DFT results

Compound; Symmetry; Method; me* [m0]
ordered In₀.₅Al₀.₅S; C2/c, no. 15; DFT (r2SCAN); 0.21